Computed values

| crystal | space group | case | method | density of states N(E) averaged over approximately EF ± 0.2 eV [states/eV per atom] |
|---|---|---|---|---|
| Ti3TaTl2C2 | P3m1 | 1.5 GPa | PBEsol | 0.370 |